monoclinic C8H18N4O6 [P21/c], P = 1 GPa
functional: DD-PBE0
calculated smallest direct gap: 7.250 eV